bare RuAl(110) surface, surface Ru atom (bonded to 6 Al and 4 Ru, and to N of the adsorbate; 0.2 Å above the adsorbate-free surface's top heavy atom; one of 2 alike) beside intact adsorbed Zr(NMe2)4, adsorbed at an areal density of 1.00/nm² by RPBE ΔSCF on r²SCAN+rVV10 geometries (remark: its lab check passed, but had no case like this) -> core-level Ru 3d5/2 binding-energy shift (relative to the substrate's own line) 0.30 eV